Simulation summary

Formula  Symmetry  Functional  Remark  Result
LiCaMgFeO4  P21/m  a symmetry test for piezoelectricity  -  max. k_t² 0.0 %; largest d33 over all crystal orientations 0.0 pC/N; magnitude of the longitudinal piezoelectric coefficient d33 along c 0.0 pC/N; highest longitudinal piezoelectric stress constant 0.00 C m⁻²; maximum effective transverse piezoelectric coefficient e31,f 0.00 C m⁻²; largest g33 over all crystal orientations 0.0 mV m/N
Mg2AlTaN4  Pc  r2SCAN  -  max. k_t² 12.5 %; largest d33 over all crystal orientations 14.3 pC/N; highest longitudinal piezoelectric stress constant 1.59 C m⁻²; maximum effective transverse piezoelectric coefficient e31,f 1.38 C m⁻²; largest g33 over all crystal orientations 118.1 mV m/N; max. harvester FoM e31,f²/ε 17.8 GPa
NaGaTe2  Pna21  r2SCAN  -  max. k_t² 4.5 %; highest longitudinal piezoelectric stress constant 0.33 C m⁻²; maximum effective transverse piezoelectric coefficient e31,f 0.47 C m⁻²; largest g33 over all crystal orientations 342.3 mV m/N; max. harvester FoM e31,f²/ε 2.6 GPa; maximum thickness-shear electromechanical coupling coefficient k² 9.2 %
Ca2GaAlO5  Ima2  r2SCAN  -  max. k_t² 0.8 %; largest d33 over all crystal orientations 2.9 pC/N; highest longitudinal piezoelectric stress constant 0.48 C m⁻²; maximum effective transverse piezoelectric coefficient e31,f 0.82 C m⁻²; largest g33 over all crystal orientations 24.5 mV m/N; max. harvester FoM e31,f²/ε 4.1 GPa
ScAlCTe  Pna21  r2SCAN  -  max. k_t² 5.5 %; largest d33 over all crystal orientations 10.8 pC/N; highest longitudinal piezoelectric stress constant 1.34 C m⁻²; maximum effective transverse piezoelectric coefficient e31,f 0.56 C m⁻²; largest g33 over all crystal orientations 51.6 mV m/N; max. harvester FoM e31,f²/ε 1.3 GPa
Sc2O3  Amm2  r2SCAN  -  max. k_t² 0.5 %; highest longitudinal piezoelectric stress constant 0.31 C m⁻²; hydrostatic piezoelectric coefficient dh 2.1 pC/N; minimum principal converse piezoelectric coefficient d with the field along the polar axis 0.3 pC/N
BaSO3  R3m  r2SCAN  -  max. k_t² 20.4 %; largest d33 over all crystal orientations 35.3 pC/N; highest longitudinal piezoelectric stress constant 0.76 C m⁻²; maximum effective transverse piezoelectric coefficient e31,f 0.40 C m⁻²; largest g33 over all crystal orientations 408.4 mV m/N; max. harvester FoM e31,f²/ε 1.9 GPa
MgTiAs2O6  P3m1  r2SCAN  -  max. k_t² 3.2 %; largest d33 over all crystal orientations 6.2 pC/N; highest longitudinal piezoelectric stress constant 0.71 C m⁻²; maximum effective transverse piezoelectric coefficient e31,f 0.65 C m⁻²; largest g33 over all crystal orientations 43.0 mV m/N; max. harvester FoM e31,f²/ε 1.7 GPa
LiVO3  Cc  r2SCAN  -  max. k_t² 3.3 %; largest d33 over all crystal orientations 16.6 pC/N; highest longitudinal piezoelectric stress constant 0.27 C m⁻²; maximum effective transverse piezoelectric coefficient e31,f 0.48 C m⁻²; largest g33 over all crystal orientations 297.5 mV m/N; max. harvester FoM e31,f²/ε 4.5 GPa
Zn2SiO4  I-42d  r2SCAN  -  max. k_t² 0.2 %; largest d33 over all crystal orientations 2.0 pC/N; highest longitudinal piezoelectric stress constant 0.19 C m⁻²; maximum effective transverse piezoelectric coefficient e31,f 0.63 C m⁻²; largest g33 over all crystal orientations 24.7 mV m/N; max. harvester FoM e31,f²/ε 5.0 GPa
3R-BN  -  r2SCAN  -  max. k_t² 0.9 %; largest d33 over all crystal orientations 3.4 pC/N; highest longitudinal piezoelectric stress constant 0.36 C m⁻²; maximum effective transverse piezoelectric coefficient e31,f 0.43 C m⁻²; largest g33 over all crystal orientations 132.3 mV m/N; max. harvester FoM e31,f²/ε 3.5 GPa
Ba2MoO5  I4cm  r2SCAN  -  max. k_t² 29.8 %; largest d33 over all crystal orientations 28.6 pC/N; highest longitudinal piezoelectric stress constant 2.87 C m⁻²; maximum effective transverse piezoelectric coefficient e31,f 0.82 C m⁻²; largest g33 over all crystal orientations 138.6 mV m/N; max. harvester FoM e31,f²/ε 3.1 GPa
LiGaAl2O5  Ima2  r2SCAN  -  max. k_t² 8.5 %; largest d33 over all crystal orientations 8.0 pC/N; highest longitudinal piezoelectric stress constant 1.19 C m⁻²; maximum effective transverse piezoelectric coefficient e31,f 0.80 C m⁻²; largest g33 over all crystal orientations 89.4 mV m/N; hydrostatic piezoelectric coefficient dh 6.2 pC/N
Mg3Al3N5  R3m  r2SCAN  -  max. k_t² 2.2 %; largest d33 over all crystal orientations 3.6 pC/N; highest longitudinal piezoelectric stress constant 0.83 C m⁻²; maximum effective transverse piezoelectric coefficient e31,f 0.46 C m⁻²; largest g33 over all crystal orientations 31.5 mV m/N; max. harvester FoM e31,f²/ε 1.9 GPa
Cu3Al13O26H10  R-3m  r2SCAN  -  max. k_t² 27.4 %; largest d33 over all crystal orientations 23.7 pC/N; highest longitudinal piezoelectric stress constant 10.93 C m⁻²; maximum effective transverse piezoelectric coefficient e31,f 1.43 C m⁻²; largest g33 over all crystal orientations 24.4 mV m/N; max. harvester FoM e31,f²/ε 18.6 GPa
LiZnBS3  Cc  r2SCAN  -  max. k_t² 8.3 %; largest d33 over all crystal orientations 11.3 pC/N; highest longitudinal piezoelectric stress constant 0.58 C m⁻²; maximum effective transverse piezoelectric coefficient e31,f 0.12 C m⁻²; largest g33 over all crystal orientations 142.7 mV m/N; max. harvester FoM e31,f²/ε 0.2 GPa
SmFeO3  R3c  r2SCAN+U, with HSE06's ε∞  -  max. k_t² 37.2 %; largest g33 over all crystal orientations 68.5 mV m/N; max. harvester FoM e31,f²/ε 10.6 GPa; maximum thickness-shear electromechanical coupling coefficient k² 19.4 %
Ba3HfTi2O9  P-3m1  a symmetry test for piezoelectricity  -  max. k_t² 0.0 %; largest d33 over all crystal orientations 0.0 pC/N; magnitude of the longitudinal piezoelectric coefficient d33 along c 0.0 pC/N; highest longitudinal piezoelectric stress constant 0.00 C m⁻²; maximum effective transverse piezoelectric coefficient e31,f 0.00 C m⁻²; largest g33 over all crystal orientations 0.0 mV m/N
LiTbMgWN4  Pc  r2SCAN  -  max. k_t² 33.3 %; highest longitudinal piezoelectric stress constant 2.10 C m⁻²; maximum effective transverse piezoelectric coefficient e31,f 4.59 C m⁻²; largest g33 over all crystal orientations 355.3 mV m/N; max. harvester FoM e31,f²/ε 69.8 GPa; hydrostatic piezoelectric coefficient dh 52.1 pC/N
orthorhombic MgSiN2  -  r2SCAN  -  max. k_t² 6.8 %; largest d33 over all crystal orientations 5.9 pC/N; highest longitudinal piezoelectric stress constant 1.43 C m⁻²; maximum effective transverse piezoelectric coefficient e31,f 1.28 C m⁻²; largest g33 over all crystal orientations 61.8 mV m/N; max. harvester FoM e31,f²/ε 18.6 GPa
ordered Sc0.5Al0.5N  Pna21  r2SCAN  -  max. k_t² 29.3 %; largest d33 over all crystal orientations 47.5 pC/N; highest longitudinal piezoelectric stress constant 3.03 C m⁻²; maximum effective transverse piezoelectric coefficient e31,f 3.58 C m⁻²; largest g33 over all crystal orientations 154.0 mV m/N; max. harvester FoM e31,f²/ε 66.2 GPa
wurtzite AgBr  P63mc  r2SCAN  -  max. k_t² 8.8 %; highest longitudinal piezoelectric stress constant 0.43 C m⁻²; maximum effective transverse piezoelectric coefficient e31,f 0.58 C m⁻²; largest g33 over all crystal orientations 703.4 mV m/N; max. harvester FoM e31,f²/ε 5.4 GPa; maximum thickness-shear electromechanical coupling coefficient k² 34.4 %
Li2ScAlS4  C2  r2SCAN  -  max. k_t² 15.0 %; largest d33 over all crystal orientations 25.6 pC/N; highest longitudinal piezoelectric stress constant 1.46 C m⁻²; maximum effective transverse piezoelectric coefficient e31,f 1.07 C m⁻²; largest g33 over all crystal orientations 123.6 mV m/N; max. harvester FoM e31,f²/ε 6.0 GPa
CaMgMn2O4  Pc  r2SCAN, with HSE06's ε∞  -  max. k_t² 16.9 %; largest g33 over all crystal orientations 232.1 mV m/N; max. harvester FoM e31,f²/ε 29.6 GPa; maximum thickness-shear electromechanical coupling coefficient k² 31.8 %
Zn(OH)2·H2O  R3  r2SCAN  -  max. k_t² 7.9 %; highest longitudinal piezoelectric stress constant 0.38 C m⁻²; maximum effective transverse piezoelectric coefficient e31,f 0.43 C m⁻²; largest g33 over all crystal orientations 405.7 mV m/N
KCaCdAlS4  Pc  r2SCAN  -  max. k_t² 29.9 %; largest d33 over all crystal orientations 61.2 pC/N; highest longitudinal piezoelectric stress constant 1.14 C m⁻²; maximum effective transverse piezoelectric coefficient e31,f 1.58 C m⁻²; largest g33 over all crystal orientations 375.7 mV m/N; max. harvester FoM e31,f²/ε 20.5 GPa
Li6Mg3CrGe2O12  Pm  r2SCAN+U, with HSE06's ε∞  -  max. k_t² 14.9 %; largest g33 over all crystal orientations 173.0 mV m/N; max. harvester FoM e31,f²/ε 18.0 GPa; maximum thickness-shear electromechanical coupling coefficient k² 17.4 %
Zr2TiGeO8  I-42m  r2SCAN  -  max. k_t² 2.1 %; largest d33 over all crystal orientations 10.9 pC/N; highest longitudinal piezoelectric stress constant 1.31 C m⁻²; maximum effective transverse piezoelectric coefficient e31,f 1.79 C m⁻²; largest g33 over all crystal orientations 39.8 mV m/N; max. harvester FoM e31,f²/ε 12.3 GPa
TaO(AsO4)  P4/n  a symmetry test for piezoelectricity  -  max. k_t² 0.0 %; largest d33 over all crystal orientations 0.0 pC/N; magnitude of the longitudinal piezoelectric coefficient d33 along c 0.0 pC/N; highest longitudinal piezoelectric stress constant 0.00 C m⁻²; maximum effective transverse piezoelectric coefficient e31,f 0.00 C m⁻²; largest g33 over all crystal orientations 0.0 mV m/N
Sr2Nb2O7  Ima2  r2SCAN  -  max. k_t² 8.5 %; largest d33 over all crystal orientations 25.1 pC/N; highest longitudinal piezoelectric stress constant 4.03 C m⁻²; maximum effective transverse piezoelectric coefficient e31,f 5.03 C m⁻²; largest g33 over all crystal orientations 27.7 mV m/N; max. harvester FoM e31,f²/ε 31.5 GPa
NaCaMgAlS4  Pc  r2SCAN  relaxed again to a b axis 15% shorter than its try's  max. k_t² 24.4 %; largest d33 over all crystal orientations 33.4 pC/N; highest longitudinal piezoelectric stress constant 1.20 C m⁻²; maximum effective transverse piezoelectric coefficient e31,f 1.19 C m⁻²; largest g33 over all crystal orientations 246.9 mV m/N; max. harvester FoM e31,f²/ε 11.5 GPa
CsNbO2F2  Amm2  r2SCAN  -  max. k_t² 44.4 %; largest d33 over all crystal orientations 85.5 pC/N; highest longitudinal piezoelectric stress constant 3.56 C m⁻²; maximum effective transverse piezoelectric coefficient e31,f 4.63 C m⁻²; largest g33 over all crystal orientations 173.4 mV m/N; max. harvester FoM e31,f²/ε 61.8 GPa